Calculated properties

r²SCAN on r²SCAN+rVV10 geometries gives a surface As atom (bonded to 3 Ga, and to Mo of the adsorbate; 0.2 Å below the adsorbate-free surface's top heavy atom) beside intact adsorbed MoF6 on clean GaAs(110) (surface coverage 0.74 nm⁻²) a Bader charge of As (ground state) of -0.56 e and a Bader charge of As (with the core hole, counting its charge) of -0.69 e.
r2SCAN predicts that the V_As–S_As pair in CuAu-type In0.5Ga0.5As (In and Ga in alternate (001) planes (the real alloy is mostly random), charge 0, atom: As with 2 Ga at 2.43 to 2.47 Å and 2 In at 2.62 to 2.63 Å, 4.1 Å from the defect) has a Bader charge of As (ground state) of -0.70 e and a change in the Bader charge of As (from the perfect crystal) of -0.01 e.